Within transition-state theory on r²SCAN+rVV10, the reaction O-WF5* + iPrOH → O-WF4(OiPr)* + HF (co-reactant's ligand exchange; following O-H* + WF6 → O-WF5* + HF; the grafted W is bonded to one O of the surface) on α-cristobalite SiO2(101) surface with 4.9 single silanol groups/nm² (1.63 nm² cell) (remark: this method missed its lab check on barriers) is found to have a log10 of the rate of crossing the barrier in s⁻¹ (from the gas at 1 Torr, per free site, 100 °C) of 0.5, a log10 of the rate of crossing the barrier in s⁻¹ (from the gas at 1 Torr, per free site, 200 °C) of 0.4, a log10 of the rate of crossing the barrier in s⁻¹ (from the gas at 1 Torr, per free site, 300 °C) of 0.4, a log10 of the rate of crossing the barrier in s⁻¹ (from the gas at 1 Torr, per free site, 400 °C) of 0.4, a log10 of the rate constant of crossing the barrier in s⁻¹ (from the adsorbed state, 100 °C) of 0.7 and a log10 of the rate constant of crossing the barrier in s⁻¹ (from the adsorbed state, 200 °C) of 3.1.
The reaction O-H* + InMe3 → O-InMe2* + CH4 (first ligand exchange) on Ge(100)-(2×1), OH + H on every dimer, non-alternating (all OH on the same side of the dimer row) (1.28 nm² cell) was studied in transition-state theory on rev-vdW-DF2//r²SCAN+rVV10 (remark: r2SCAN+rVV10 missed its lab check on barriers), where its log10 of the rate of crossing the barrier in s⁻¹ (from the gas at 1 Torr, per free site, 100 °C) equals 2.0, its log10 of the rate of crossing the barrier in s⁻¹ (from the gas at 1 Torr, per free site, 200 °C) equals 1.5, its log10 of the rate of crossing the barrier in s⁻¹ (from the gas at 1 Torr, per free site, 300 °C) equals 1.2, its log10 of the rate of crossing the barrier in s⁻¹ (from the gas at 1 Torr, per free site, 400 °C) equals 1.0, its log10 of the rate constant of crossing the barrier in s⁻¹ (from the adsorbed state, 100 °C) equals 4.5 and its log10 of the rate constant of crossing the barrier in s⁻¹ (from the adsorbed state, 200 °C) equals 6.4.
The etch step H2O2(g) → H2O (near the surface, with no covalent bond to it) + O (on the site's own Si and its neighbour Si), with the surface's Si-Si parted (the first reaction of H2O2 near the Si-Si back bond of (*Si)(*SiH)2SiF) on H/Si(110) at a coverage of one H on every top-layer Si atom (1.25 nm² cell) was studied in transition-state theory on RPBE//r²SCAN+rVV10 (remark: r2SCAN+rVV10 missed its lab check on barriers; a structure isn't fully relaxed; another bond may react more easily), where its log10 of the rate of crossing the barrier in s⁻¹ (from the gas at 1 Torr, per free site, 25 °C) equals -10.3, its log10 of the rate of crossing the barrier in s⁻¹ (from the gas at 1 Torr, per free site, 250 °C) equals -4.9 and its log10 of the rate of crossing the barrier in s⁻¹ (from the gas at 1 Torr, per free site, 600 °C) equals -1.8.
Within transition-state theory on HSE06-D3(BJ)//r²SCAN+rVV10 with a CCSD(T) cluster correction, the etch step F(g) → F (on the site's own C), with the surface's C-C parted (the first reaction of F• near the C-C back bond of (*C)2(*CF)CF) on diamond(100)-(2×1):F, one F on each dimer atom (1.01 nm² cell) (remark: this method missed its lab check on barriers; another bond may react more easily; semilocal DFT tends to lower or remove radicals' barriers) is found to have a log10 of the rate of crossing the barrier in s⁻¹ (from the gas at 1 Torr, per free site, 25 °C) of -48.6, a log10 of the rate of crossing the barrier in s⁻¹ (from the gas at 1 Torr, per free site, 250 °C) of -26.1 and a log10 of the rate of crossing the barrier in s⁻¹ (from the gas at 1 Torr, per free site, 600 °C) of -14.2.
Within transition-state theory on rev-vdW-DF2//r²SCAN+rVV10, the reaction O-Al(OMe)2* + H2O → O-Al(OH)(OMe)* + MeOH (co-reactant's ligand exchange; following O-H* + Al(OMe)3 → O-Al(OMe)2* + MeOH; the grafted Al is bonded to one O and two OH of the surface) on hydroxylated Al2O3(0001) of the α phase, with 15.3 bridging OH groups per nm² (1.37 nm² cell) (remark: r2SCAN+rVV10 missed its lab check on barriers; the products lie above the transition state) is found to have a log10 of the rate of crossing the barrier in s⁻¹ (from the gas at 1 Torr, per free site, 300 °C) of 4.6, a log10 of the rate of crossing the barrier in s⁻¹ (from the gas at 1 Torr, per free site, 400 °C) of 4.2, a log10 of the rate constant of crossing the barrier in s⁻¹ (from the adsorbed state, 100 °C) of 9.0, a log10 of the rate constant of crossing the barrier in s⁻¹ (from the adsorbed state, 200 °C) of 9.8, a log10 of the rate constant of crossing the barrier in s⁻¹ (from the adsorbed state, 300 °C) of 10.4 and a log10 of the rate constant of crossing the barrier in s⁻¹ (from the adsorbed state, 400 °C) of 10.8.